Calculations on a surface Hf atom (bonded to 6 O, and to O of the adsorbate; 1.1 Å below the adsorbate-free surface's top heavy atom) beside intact adsorbed H2O on pristine monoclinic HfO2(001) (adsorbate coverage of 0.95 per nm²) with r2SCAN on r2SCAN+rVV10 geometries (remark: the surface is metastable, as it has a lower form; at best metastable, as a reacted form is lower) yield a Bader charge on Hf in the ground state of 2.60 e and a Hf Bader charge (core-hole state, incl. hole charge) of 2.74 e.